Simulation summary

Task: estimate the SevenNet-l3i5 (machine-learned potential) result for La2PtCuAl4 (space group Amm2).
Answer: Hill shear modulus 22.31 GPa, VRH-averaged elastic modulus E 60.90 GPa, Hill-averaged Poisson ratio 0.365, longitudinal sound speed in the polycrystalline material 4.056 km/s, aggregate shear-wave velocity V$_{S}$ 1.872 km/s and θ$_{D}$^el 227.6 K

Q: What does PET-OMat-S (machine-learned potential) give for MnReB$_{8}$ (space group P2/m, No. 10)?
A: The Hill shear modulus is 199.4 GPa, the VRH-averaged elastic modulus E is 476.9 GPa, the Hill-averaged Poisson ratio is 0.196, the longitudinal sound speed in the polycrystalline material is 8.698 km/s, the aggregate shear-wave velocity V$_{S}$ is 5.350 km/s and the θ$_{D}$^el is 886.0 K.

Task: estimate the DFT (PBEsol) result for Mg$_{3}$STe$_{2}$ (space group Imm2, No. 44).
Answer: Hill shear modulus 13.50 GPa, VRH-averaged elastic modulus E 36.60 GPa, Hill-averaged Poisson ratio 0.355, longitudinal sound speed in the polycrystalline material 4.205 km/s and aggregate shear-wave velocity V$_{S}$ 1.991 km/s

Q: What does MEAM (force field) give for TiNi$_{3}$ (space group Pmmn, No. 59)?
A: The Hill shear modulus is 81.56 GPa, the VRH-averaged elastic modulus E is 206.2 GPa, the structural energy difference relative to the P63/mmc form is -14.08 meV atom⁻¹, the Hill-averaged Poisson ratio is 0.264, the longitudinal sound speed in the polycrystalline material is 5.758 km/s and the aggregate shear-wave velocity V$_{S}$ is 3.262 km/s.

Task: estimate the rVV10 result for Sn2PbS3 (space group I4/mmm) (on the lattice of Sn2HgS3).
Answer: Hill shear modulus 32.90 GPa, VRH-averaged elastic modulus E 85.88 GPa, second-order elastic constant C$_{11}$ 125.6 GPa, second-order elastic constant C$_{12}$ 89.80 GPa, second-order elastic constant C$_{13}$ 21.34 GPa and second-order elastic constant C$_{33}$ 149.3 GPa

Task: estimate the MACE-MPA-0 (machine-learned potential) result for GaIn4AsSb4 (space group Cm).
Answer: Hill shear modulus 19.38 GPa, VRH-averaged elastic modulus E 50.67 GPa, Hill-averaged Poisson ratio 0.307, Vickers hardness predicted by an empirical model 2.927 GPa, longitudinal sound speed in the polycrystalline material 3.588 km/s and aggregate shear-wave velocity V$_{S}$ 1.893 km/s

Q: What does MACE-MPA-0 (machine-learned potential) give for PtGeS (space group Pca21)?
A: The Hill shear modulus is 67.38 GPa, the VRH-averaged elastic modulus E is 176.6 GPa, the Hill-averaged Poisson ratio is 0.311, the longitudinal sound speed in the polycrystalline material is 5.084 km/s, the aggregate shear-wave velocity V$_{S}$ is 2.665 km/s and the θ$_{D}$^el is 341.9 K.

Q: What does MACE-MPA-0 (machine-learned potential) give for CrPt$_{6}$Al (space group P4/mmm, No. 123)?
A: The Hill shear modulus is 90.81 GPa, the VRH-averaged elastic modulus E is 241.2 GPa, the second-order elastic constant C$_{11}$ is 320.5 GPa, the second-order elastic constant C$_{12}$ is 185.8 GPa, the second-order elastic constant C$_{13}$ is 191.6 GPa and the second-order elastic constant C$_{33}$ is 322.4 GPa.

Task: estimate the PET-OMAD-S (machine-learned potential) result for Ta$_{2}$Nb$_{7}$ (space group C2/m, No. 12).
Answer: Hill shear modulus 21.91 GPa, VRH-averaged elastic modulus E 62.75 GPa, Hill-averaged Poisson ratio 0.432, longitudinal sound speed in the polycrystalline material 4.145 km/s, aggregate shear-wave velocity V$_{S}$ 1.436 km/s and θ$_{D}$^el 186.9 K

Q: What does SevenNet-0 (machine-learned potential) give for CsMnVF$_{6}$ (space group P-31c, No. 163)?
A: The Hill shear modulus is 8.79 GPa, the VRH-averaged elastic modulus E is 23.31 GPa, the ω$_{max}$(Γ) of the simulation cell is 472.8 1/cm, the total energy with respect to the P312-ordered phase is -0.088 meV atom⁻¹, the Hill-averaged Poisson ratio is 0.326 and the longitudinal sound speed in the polycrystalline material is 3.224 km/s.

Task: estimate the PET-OMat-S (machine-learned potential) result for Ti$_{7}$Co (space group Im-3m, No. 229).
Answer: Hill shear modulus 18.05 GPa, VRH-averaged elastic modulus E 51.30 GPa, second-order elastic constant C$_{11}$ 127.3 GPa, second-order elastic constant C$_{12}$ 99.47 GPa, second-order elastic constant C$_{44}$ 21.47 GPa and Hill-averaged Poisson ratio 0.421

Task: estimate the DFT (PBEsol) result for CdSiCl6 (space group R-3).
Answer: Hill shear modulus 17.93 GPa, VRH-averaged elastic modulus E 45.49 GPa, second-order elastic constant C$_{11}$ 50.86 GPa, second-order elastic constant C$_{12}$ 15.51 GPa and second-order elastic constant C$_{13}$ 24.13 GPa

Task: estimate the PET-OMat-S (machine-learned potential) result for CoPt$_{2}$In$_{3}$ (space group P-3m1, No. 164) (remark: doubtful: the cell is unstable against strain in DFT).
Answer: Hill shear modulus 13.86 GPa, VRH-averaged elastic modulus E 39.93 GPa, second-order elastic constant C$_{11}$ 160.8 GPa, second-order elastic constant C$_{12}$ 102.8 GPa, second-order elastic constant C$_{13}$ 85.74 GPa and second-order elastic constant C$_{33}$ 141.0 GPa

Task: estimate the PET-OMat-S (machine-learned potential) result for LiCo$_{2}$IO$_{6}$ (space group R3, No. 146).
Answer: Hill shear modulus 68.51 GPa, VRH-averaged elastic modulus E 172.0 GPa, second-order elastic constant C$_{11}$ 229.6 GPa, second-order elastic constant C$_{12}$ 106.7 GPa, second-order elastic constant C$_{13}$ 66.50 GPa and second-order elastic constant C$_{33}$ 151.8 GPa

Task: estimate the SevenNet-l3i5 (machine-learned potential) result for CeAu6Si2 (space group P4/mmm).
Answer: Hill shear modulus 10.51 GPa, VRH-averaged elastic modulus E 30.48 GPa, second-order elastic constant C$_{11}$ 114.8 GPa, second-order elastic constant C$_{12}$ 80.93 GPa, second-order elastic constant C$_{13}$ 103.3 GPa and second-order elastic constant C$_{33}$ 145.1 GPa

Q: What does PET-MAD-S 1.6 (machine-learned potential) give for gamma-cesium lead iodide?
A: The Hill shear modulus is 6.67 GPa, the VRH-averaged elastic modulus E is 17.10 GPa, the Hill-averaged Poisson ratio is 0.283, the longitudinal sound speed in the polycrystalline material is 2.059 km/s, the aggregate shear-wave velocity V$_{S}$ is 1.133 km/s and the θ$_{D}$^el is 104.9 K.